Computed values

formula	space group	system	theory	remark	result
rutile SnO2	-	N–Al defect pair (N(O)–Al(Sn)), charge state +4, C1 symmetry	RPBE at r²SCAN's lattice	the defect has a further local mode, which wasn't calculated	interatomic distance d_N–O from the defect N, averaged over 2 adjacent O atoms 1.278 angstrom; interatomic distance d_Al–O from the defect Al, averaged over 3 adjacent O atoms 1.765 angstrom
CH4 at the H-terminated 4H-SiC(000-1) surface, one H atom per topmost C	-	molecularly adsorbed at 1.02 per nm²	HSE06-D3//r²SCAN+rVV10	not checked against measurements	E_slab+ads − E_slab − E_ads,free -0.15 eV
unsupported 8-cation-layer HfO2 (112) slab cleaved from the tetragonal P42/nmc phase	-	hkl in the 3.6 × 3.6 × 5.2 Å cell setting, 3 HCl/36 Å² adsorbed on each face	r²SCAN+rVV10	not checked against measurements; it may have no barrier to the lower form; sensitive to the arrangement of H; only metastable	distance between cation planes 7 and 8, counting from the side with the higher vacuum potential 1.833 angstrom
Al(111) with no preadsorbed species	-	band of the rock of CH3 bonded to Si (the highest in wavenumber of 3 such; 3 modes per cell) at the reacting site after the step SiMe3(NMe2) → SiMe3* + NMe2*, A_cell = 1.1 nm²	r²SCAN+rVV10	not checked against measurements; the product may have lower forms	surface-normal component of the infrared intensity per cell 69 km/mol
amorphous In-Zn oxide (In:Zn = 1:2)	-	Zn atom (bonded to 3 O at 1.89 to 1.93 Å), defect-free, quenched sample 7	HSE06 on r²SCAN geometries	such values missed their lab check; a learned potential made the glass	zinc-67 quadrupolar coupling C_Q 52.1 MHz
reaction HCl* → Cl* + H* on Ni-terminated δ-Ni2Si(100) (axes b < a < c) precovered with 5.7 Cl per nm²	-	lateral cell area: 1.05 nm²	harmonic transition-state theory on rev-vdW-DF2	this method missed its lab check on clean surfaces' barriers; any barrier to entering the layer is left out	log₁₀ of the reaction probability per gas-surface collision at 300 °C, without blocking by the layer 0.0
(0001) surface of β-Si3N4 bearing 6.0 NH2 and 6.0 NH per square nanometer	-	band of the rock of NH2 bonded to two Si (one mode per cell) at the reacting site after the step N-MoF5* + NH3 → N-MoF4(NH2)* + HF (earlier: MoF6 binds at N-H and loses F as HF; one surface proton had also moved), A_cell = 1.5 nm²	rev-vdW-DF2	such values missed their lab check in r2SCAN+rVV10; the product may have lower forms; less sure, as it couples to atoms that were held	harmonic wavenumber 751 1/cm
α-cristobalite SiO2(101) with a single-silanol density of 4.9 nm⁻²	-	band of the bend of OH bonded to Hf (one mode per cell) at the reacting site before the step Hf-O-H* + SiMe3(NMe2) → Hf-O-SiMe3* + HNMe2 (earlier: HfCl4 binds at O-H and loses Cl as HCl, then H2O replaces the grafted group's Cl with OH, releasing HCl (three times)), A_cell = 1.6 nm²	r²SCAN+rVV10	such values missed their lab check in r2SCAN+rVV10; less sure, as it couples to atoms that were held	harmonic wavenumber 744 1/cm
Ru(0001) covered by a quarter monolayer of hcp-hollow O in a (2×2) structure	-	band of the skeletal bend at N bonded to two C, Ru and Ti (the lower in wavenumber of 2 such; one mode per cell) at the reacting site after the step Ti(NMe2)4 → Ti(NMe2)3* + NMe2*, A_cell = 1.0 nm²	r²SCAN+rVV10	not checked against measurements; the product may have lower forms	surface-normal component of the infrared intensity per cell 2.1 km/mol
rutile GeO2	-	Au on the Ge site (Au(Ge)), charge 0, spin 1/2, about C2h symmetry, nucleus: O with 2 Ge at 1.82 to 1.84 Å and 1 Au at 2.10 Å, 2.1 Å from the atom with the most spin, mean of 2 alike	r²SCAN on HSE06 geometries	in a test radical the isotropic part was over 25% off the all-electron value	isotropic part of the ¹⁷O hyperfine tensor -109 MHz; electron–nuclear dipolar coupling constant T for ¹⁷O (A∥ = A_iso + 2T) -33.4 MHz
amorphous InGaZnO_x (In/Ga/Zn molar ratio 3/1/1)	-	Ga atom (bonded to 5 O; 3.05 Å from the defect) at interstitial H (charge -1; as a hydroxyl; nearest metals Zn at 2.3 Å, In at 2.5 Å, Zn at 2.5 Å, In at 2.7 Å and In at 3.0 Å)	LAK on r²SCAN geometries	such values missed their lab check; a learned potential made the glass; metals trap two of the electrons, and in HSE06 such forms are almost never as stable as charge +1	nuclear quadrupole coupling constant C_Q of ⁷¹Ga -29.1 MHz
O vacancy with 2 N in place of 2 O beside it near the interface of Al2O3 on Si(001)	-	located 0.2 Å into the amorphous Al2O3 film from interface 1, the upper (001) silicon surface	DFT-HSE06	one site in one model; its rebonding leaves an atom further out short of a bond; this method missed its lab check	isotropic HFCC (29Si) of the atom with the largest spin population, charge state +1 -246.2 MHz
oxidation of the Si-Si bond of SiH(SiH3)F-SiH3 (Si cluster model) by peracetic acid(aq) with HF(aq)	-	multi-step oxidation pathway, 3 extra explicit waters, 1 mol L⁻¹ pre-associated etchant	B3LYP-D4/C-PCM	this method missed its lab check	ΔG at 25 °C from the lower to the upper of the two points defining the ωB97M-V barrier 62.5 kJ mol⁻¹
amorphous Ga-Zn oxide (Ga:Zn = 2:1)	-	Ga atom (bonded to 4 O; 3.15 Å from the defect) at interstitial H (charge -1; as H on metal; nearest metals Ga at 1.5 Å, Ga at 2.5 Å, Ga at 2.8 Å, Ga at 3.0 Å and Ga at 3.1 Å)	DFT-r2SCAN	such values missed their lab check; a learned potential made the glass; usually not the lowest form at this charge	nuclear quadrupole coupling constant C_Q of ⁷¹Ga 17.2 MHz; electric field gradient asymmetry parameter 0.85
reaction OH* → H* + O* on Si/Ti-terminated C54-TiSi2(131) (axes a < b < c)	-	-	r²SCAN+rVV10//rev-vdW-DF2	not checked against measurements	ΔE_rxn (species adsorbed separately) -0.69 eV
reconstructed OH-terminated amorphous InGaZnO4 after addition of HCl at 5.2 per nm²	-	recoil ejection of ZnCl from the surface, kick along the outward surface normal applied to ZnCl as a unit, 1 Zn-O and 2 Zn-Cl surface bonds, Zn 1.47 Å beneath the topmost atom, 1.16 nm² supercell, T = 0 K	DFT-r2SCAN	a learned potential made the glass; on a coarse k-mesh that may miss the band edges	computed slab E_g before the momentum kick 2.18 eV
vitreous Ga2O3	-	one triplet O2 molecule, bottleneck geometry for a single cell: centre to nearest atom of the empty glass 2 Å, shortest guest–glass separation O···Ga 2.14 Å	transition-state theory on r²SCAN+rVV10	not checked against measurements; a learned potential made the glass; bonds of the glass change; the search can miss sites where the gas takes an electron or reacts; the gas only turns or shifts at the saddle; a lower path may be missing; uncertain by an order of magnitude or more; a real film may be far more permeable	cell-specific log10 permeability (mol/(m s Pa), dilute gas, T = 25 °C) -78.1; cell-specific log10 permeability (mol/(m s Pa), dilute gas, T = 200 °C) -55.1; cell-specific log10 permeability (mol/(m s Pa), dilute gas, T = 400 °C) -43.4
electron-induced loss of a singly charged chlorine cation from gas-phase TiCl3(OAc) leaving neutral TiCl2(OAc) and 2 free electrons	-	-	CCSD(T)//ωB97X-D3(BJ)	not checked against measurements; some of this molecule's thresholds have a large triples correction	0 K thermochemical threshold energy 16.26 eV
InMe3 adsorbed on GaN(10-10), with one F on each top Ga and one H on each top N	-	coverage 1.01 per nm², reacted: split into InC2H6F (with F from the surface, on F) and CH3 (on Ga), 1 In-C bond opened	ωB97M-V//r²SCAN+rVV10	not checked against measurements; other products may be lower	reactive adsorption energy from the gas (negative if exothermic) -1.95 eV
Mo(CH2CHCH2)4 on H-precovered Mo(110) (11.4 H/nm²)	-	lateral cell area: 1.75 nm²	rev-vdW-DF2	-	Bader net charge Q_ads -1.45 e; Δφ on adsorption -0.74 eV; highest harmonic wavenumber of the adsorbate 3099 1/cm
amorphous InGaZnO_x (In/Ga/Zn molar ratio 1/3/6)	-	O atom (neighbours Zn at 1.93 Å (which has 2 O), Zn at 1.95 Å (4 O), Zn at 1.98 Å (4 O), Zn at 2.04 Å (4 O); 2.88 Å from the defect) at an O vacancy holding one H (charge -1; as H on metal; the missing O was bonded to 1 Ga and 3 Zn; nearest metals Zn at 1.5 Å, Ga at 1.7 Å, Zn at 2.0 Å, Zn at 2.3 Å and Ga at 3.4 Å)	LAK on r²SCAN geometries	such values missed their lab check; a learned potential made the glass; metals trap two of the electrons, and in HSE06 such forms are almost never as stable as charge +1	¹⁷O NMR quadrupolar coupling parameter C_Q -2.45 MHz; electric field gradient asymmetry parameter 0.67
amorphous SiO2 with a monoclinic HfO2(001) overlayer	-	Si atom (bonded to 4 O at 1.61 to 1.63 Å; 2.3 Å from the defect's centre; 4.2 Å into the amorphous SiO2 from the interface) at an O vacancy (charge +2; 6.2 Å into the amorphous SiO2 from the interface) in a stack	r²SCAN ΔSCF on HSE06 geometries	atoms' shifts narrowly missed their lab check; one small model of the interface; includes a wider rearrangement of the stack; not converged with the cell's size; the frozen core made Si's shifts 12% too large in test molecules	Si 2p binding energy shift relative to the average inside the defect-free amorphous SiO2 0.39 eV
bixbyite In2O3	Ia-3	Si–Ga defect pair (Si(In)–Ga(In)), charge state +1, at the In site coordinated by 6 O at 2.13–2.23 Å	DFT-r2SCAN	-	Bader charge of one In atom 2.9 Å from the defect center 1.93 e; Bader charge of one O atom 2.9 Å from the defect center -1.28 e; Bader charge of one O atom 3.3 Å from the defect center -1.49 e; average Bader charge of 2 O atoms 3.5 Å from the defect center -1.29 e; Bader charge of one O atom 3.9 Å from the defect center -1.27 e; Bader charge of one In atom 3.9 Å from the defect center 1.94 e
gaseous InF2(OH)	-	name: difluoro(hydroxo)indium	binary-encounter-Bethe (BEB) theory on Hartree-Fock orbitals with an ωB97M-V threshold	this method missed its lab check	total electron ionization (EI) cross-section maximum 7.11 Å²